HSE06 on r²SCAN geometries predicts that substitutional Au on the Al site at the Sb-core 30° Shockley partial in AlSb in F-43m (Burgers vector 1/6⟨112⟩, line along ⟨110⟩, glide plane (111), core structure: glide set, with its core atoms paired along the line, one defect per 17.5 Å of line) (remark: not checked against measurements; includes the potential of a charged line, which depends on the cell) has a (0/-1) transition level above the bulk valence band maximum for the defect at the dislocation core of 0.59 eV and a (-1/-2) transition level above the bulk valence band maximum for the defect at the dislocation core of 0.97 eV. r2SCAN predicts that As on Si's site at the Si core of the basal 90° Shockley partial in SiC in P63mc (4H polytype, Burgers vector 1/3⟨1-100⟩, line along ⟨11-20⟩, glide plane (0001), core structure: glide set, with the single-period reconstruction, one defect per 12.3 Å of line) (remark: not checked against measurements) has a (+1/0) transition level above the bulk valence band maximum for the defect at the dislocation core of 1.36 eV and a (0/-1) transition level above the bulk valence band maximum for the defect at the dislocation core of 1.62 eV. r2SCAN predicts that Zn_Si at the 90° Shockley partial in Si in Fd-3m (Burgers vector 1/6⟨112⟩, line along ⟨110⟩, glide plane (111), core structure: glide set, with the double-period reconstruction, one defect per 15.4 Å of line) (remark: not checked against measurements) has a (0/-1) transition level above the bulk valence band maximum for the defect at the dislocation core of 0.42 eV, a (+1/0) transition level above the bulk valence band maximum for the defect in bulk material of 0.01 eV, a (0/-1) transition level above the bulk valence band maximum for the defect in bulk material of 0.16 eV and a (-1/-2) transition level above the bulk valence band maximum for the defect in bulk material of 0.45 eV. r2SCAN predicts that interstitial Ni at the core of the pure-edge Lomer dislocation with Ga core atoms in GaAs in F-43m (Burgers vector 1/2⟨110⟩, line along ⟨110⟩, glide plane (001), core structure: 5/7 ring, one defect per 16.0 Å of line) (remark: not checked against measurements; the crystal between the cell's cores is strongly sheared) has a (+1/0) transition level above the bulk valence band maximum for the defect in bulk material of 0.17 eV.